DFT results

crystal & space group & case & theory & remark & result \\
\hline
zinc-blende BP & F-43m & carbon at an interstitial site & r²SCAN with HSE06 band edges & a lower state may be missing; unreliable, as a larger cell changes the relaxation energy greatly & Franck–Condon shift for hole capture at charge 0 0.22 eV \\
HfSiO4 & I41/amd & iron on the hafnium site, spin state with total moment 5 μB for defect charge -1 and 4 μB for defect charge -2 & HISS & such values missed their lab check & E_rel (q = -1, from the q = -2 geometry) 1.00 eV; Huang–Rhys factor on the q = -1 potential energy surface, starting from the q = -2 structure 17; effective vibrational energy ħΩ of the charge -1 state along the -1/-2 configuration coordinate 49 meV; E_rel (q = -2, from the q = -1 geometry) 1.00 eV; Huang–Rhys factor on the q = -2 potential energy surface, starting from the q = -1 structure 18; effective vibrational energy ħΩ of the charge -2 state along the -1/-2 configuration coordinate 47 meV \\
MgO & - & vanadium on the magnesium site, spin state with total moment 1 μB for defect charge +2 and 2 μB for defect charge +1 & DD-r²SCAN & such values missed their lab check & E_rel (q = +2, from the q = +1 geometry) 1.36 eV; Huang–Rhys factor on the q = +2 potential energy surface, starting from the q = +1 structure 17; effective vibrational energy ħΩ of the charge +2 state along the +2/+1 configuration coordinate 76 meV; E_rel (q = +1, from the q = +2 geometry) 1.40 eV; Huang–Rhys factor on the q = +1 potential energy surface, starting from the q = +2 structure 18; effective vibrational energy ħΩ of the charge +1 state along the +2/+1 configuration coordinate 71 meV \\
beta-Si3N4 & - & hydrogen at an interstitial site next to a missing nitrogen atom, 3-fold Si-coordinated N site, mean distance 1.73 Å, total magnetic moment 1 μB for q = +1 and 0 μB for q = 0, metastable configuration for q = 0 & HISS & one charge is never the lowest (negative U); a lower electronic state was found; such values missed their lab check & E_rel (q = +1, from the q = 0 geometry) 1.54 eV; Huang–Rhys factor on the q = +1 potential energy surface, starting from the q = 0 structure 38; effective vibrational energy ħΩ of the charge +1 state along the +1/0 configuration coordinate 36 meV; E_rel (q = 0, from the q = +1 geometry) 1.66 eV; Huang–Rhys factor on the q = 0 potential energy surface, starting from the q = +1 structure 32; effective vibrational energy ħΩ of the charge 0 state along the +1/0 configuration coordinate 48 meV \\
diamond cubic Si & Fd-3m & Al on Si's site next to Zn on Si's site, net spin 1 μB at charge 0 and 0 μB at charge -1 & DD-r²SCAN & depends on the cell's size; such values missed their lab check & E_rel (q = 0, from the q = -1 geometry) 0.02 eV; Huang–Rhys factor on the q = 0 potential energy surface, starting from the q = -1 structure 1.2; effective vibrational energy ħΩ of the charge 0 state along the 0/-1 configuration coordinate 21 meV; E_rel (q = -1, from the q = 0 geometry) 0.04 eV; Huang–Rhys factor on the q = -1 potential energy surface, starting from the q = 0 structure 1.6; effective vibrational energy ħΩ of the charge -1 state along the 0/-1 configuration coordinate 27 meV \\
wurtzite CdSe & P63mc & palladium on the cadmium site & HSE06 & unreliable, as a larger cell changes the relaxation energy greatly & Franck–Condon shift for hole capture at charge -1 0.24 eV; mean phonon energy ħω for hole capture at q = -1 18 meV \\
4H-SiC & - & interstitial carbon next to interstitial carbon, spin state with total moment 1 μB for defect charge +1 and 0 μB for defect charge 0 & HISS & such values missed their lab check & E_rel (q = +1, from the q = 0 geometry) 0.52 eV; Huang–Rhys factor on the q = +1 potential energy surface, starting from the q = 0 structure 6.3; effective vibrational energy ħΩ of the charge +1 state along the +1/0 configuration coordinate 76 meV; E_rel (q = 0, from the q = +1 geometry) 0.59 eV; Huang–Rhys factor on the q = 0 potential energy surface, starting from the q = +1 structure 6.6; effective vibrational energy ħΩ of the charge 0 state along the +1/0 configuration coordinate 85 meV \\
tungstenite (WS2) & P63/mmc & titanium on the tungsten site, spin state with total moment 0 μB for defect charge 0 and 1 μB for defect charge -1 & DD-r²SCAN & such values missed their lab check & E_rel (q = 0, from the q = -1 geometry) 0.01 eV; Huang–Rhys factor on the q = 0 potential energy surface, starting from the q = -1 structure 0.38; effective vibrational energy ħΩ of the charge 0 state along the 0/-1 configuration coordinate 17 meV; E_rel (q = -1, from the q = 0 geometry) 0.01 eV; Huang–Rhys factor on the q = -1 potential energy surface, starting from the q = 0 structure 0.37; effective vibrational energy ħΩ of the charge -1 state along the 0/-1 configuration coordinate 17 meV \\
zinc-blende ZnS & F-43m & P on S's site, net spin 1 μB at charge 0 and 0 μB at charge -1 & HISS & such values missed their lab check & E_rel (q = 0, from the q = -1 geometry) 0.51 eV; Huang–Rhys factor on the q = 0 potential energy surface, starting from the q = -1 structure 23; effective vibrational energy ħΩ of the charge 0 state along the 0/-1 configuration coordinate 20 meV; E_rel (q = -1, from the q = 0 geometry) 0.69 eV; Huang–Rhys factor on the q = -1 potential energy surface, starting from the q = 0 structure 22; effective vibrational energy ħΩ of the charge -1 state along the 0/-1 configuration coordinate 30 meV \\
HfZrO4 & Pc & aluminum on the hafnium site, spin state with total moment 1 μB for defect charge 0 and 0 μB for defect charge -1 & r2SCAN & the same atoms are lower as another defect; from an extrapolated curve; such values missed their lab check & E_rel (q = 0, from the q = -1 geometry) 0.95 eV; Huang–Rhys factor on the q = 0 potential energy surface, starting from the q = -1 structure 27 \\
cubic BAs & F-43m & P on B's site & r²SCAN with HSE06 band edges & unreliable, as a larger cell changes the relaxation energy greatly & reorganization energy for electron capture by the q = +2 defect 0.17 eV \\
diamond-cubic Ge & Fd-3m & vacancy of Ge next to interstitial O, net spin 1 μB at charge -1 and 0 μB at charge -2 & HSE06 & such values missed their lab check & E_rel (q = -1, from the q = -2 geometry) 0.14 eV; Huang–Rhys factor on the q = -1 potential energy surface, starting from the q = -2 structure 11; effective vibrational energy ħΩ of the charge -1 state along the -1/-2 configuration coordinate 12 meV; E_rel (q = -2, from the q = -1 geometry) 0.13 eV; Huang–Rhys factor on the q = -2 potential energy surface, starting from the q = -1 structure 11; effective vibrational energy ħΩ of the charge -2 state along the -1/-2 configuration coordinate 12 meV \\
ZnO & - & ruthenium on the zinc site, spin state with total moment 5 μB for defect charge +1 and 4 μB for defect charge 0 & DD-r²SCAN & such values missed their lab check & E_rel (q = +1, from the q = 0 geometry) 0.85 eV; Huang–Rhys factor on the q = +1 potential energy surface, starting from the q = 0 structure 16; effective vibrational energy ħΩ of the charge +1 state along the +1/0 configuration coordinate 48 meV; E_rel (q = 0, from the q = +1 geometry) 0.85 eV; Huang–Rhys factor on the q = 0 potential energy surface, starting from the q = +1 structure 17; effective vibrational energy ħΩ of the charge 0 state along the +1/0 configuration coordinate 45 meV \\
C & Fd-3m & hydrogen at an interstitial site next to an aluminum substitutional, spin state with total moment 0 μB for defect charge 0 and 1 μB for defect charge -1 & HISS & the pair isn't bound at some charges; such values missed their lab check & E_rel (q = 0, from the q = -1 geometry) 1.92 eV \\
θ-Al2O3 & - & missing aluminum atom, Al site with O coordination number 4 and average bond distance 1.77 Å, supercell moment 1 μB for charge -2, 0 μB for charge -3 & r2SCAN & an unsure charge correction; such values missed their lab check & E_rel (q = -2, from the q = -3 geometry) 0.91 eV; Huang–Rhys factor on the q = -2 potential energy surface, starting from the q = -3 structure 13; effective vibrational energy ħΩ of the charge -2 state along the -2/-3 configuration coordinate 56 meV; E_rel (q = -3, from the q = -2 geometry) 1.38 eV; Huang–Rhys factor on the q = -3 potential energy surface, starting from the q = -2 structure 19; effective vibrational energy ħΩ of the charge -3 state along the -2/-3 configuration coordinate 64 meV \\
rhombohedral LaAlO3 & R-3c & vanadium on the aluminum site, spin state with total moment 1 μB for defect charge +1 and 2 μB for defect charge 0 & HISS & such values missed their lab check & E_rel (q = +1, from the q = 0 geometry) 1.12 eV; Huang–Rhys factor on the q = +1 potential energy surface, starting from the q = 0 structure 22; effective vibrational energy ħΩ of the charge +1 state along the +1/0 configuration coordinate 45 meV; E_rel (q = 0, from the q = +1 geometry) 1.14 eV; Huang–Rhys factor on the q = 0 potential energy surface, starting from the q = +1 structure 23; effective vibrational energy ħΩ of the charge 0 state along the +1/0 configuration coordinate 43 meV \\